Computed values

Calculations on Ta₂Nb₂As₃P₅ (space group P1, #1) with r2SCAN yield an average distance between P and its 6 nearest neighbours of 2.649 angstrom.